{"compound": "interstitial C at the (8 9̄ 1 5)/(4 3̄ 1̄ 1̄5) asymmetric grain boundary (86°) of hcp Ru", "system": "stability rank 2 (of 84 sites, from the most stable down) by ML interatomic potential, 0.97 solute atoms per nm² of area", "method": "DFT-r2SCAN", "remark": "not checked against measurements", "binding energy relative to the solute's most stable bulk Ru site, negative when bound [eV]": -1.48}